Computed values

Hf$_{2}$MgO$_{5}$ [Cmcm, No. 63], at 7.5 gigapascals by LDA -> computed lowest direct bandgap 4.971 eV
Sn$_{2}$SSe [R-3m, No. 166], cell parameters taken from Pb$_{2}$SSe by r2SCAN+rVV10 (remark: without LO-TO splitting) -> highest optical phonon frequency at Γ 167 cm⁻¹
Nb$_{4}$O$_{5}$S$_{5}$ [P-1, No. 2] by SevenNet-0 (machine-learned potential) -> cell volume per atom 22.9 Å³ per atom
Ni$_{2}$PdCoSi$_{8}$ [Cm, No. 8], at 6 gigapascals by r²SCAN -> cell volume per atom 13.0 Å³ per atom
GeSe2 [P6222] by r²SCAN -> cell volume per atom 34.7 Å³ per atom
TaN [P63/mmc] by GGA-PBE (remark: doubtful: it includes the strain energy of another functional's geometry) -> E − E$_{WZ}$ -180.5 meV per atom
LaAlO3 [I4/mcm] by MACE-MPA-0 (machine-learned potential) -> E$_{form}$ -3.46 eV/atom [expt.: La2Al2O6 (R-3c): formation enthalpy = -3588 kJ/mol (298 K)]
CSiO$_{4}$ [C222$_{1}$, No. 20] by MACE-MPA-0 (machine-learned potential) -> E$_{form}$ -1.96 eV/atom